First-principles data

When Ag2HgBr2I2 [P1, triclinic] is calculated with DSH, the calculated VBM–CBM gap is 3.36 eV.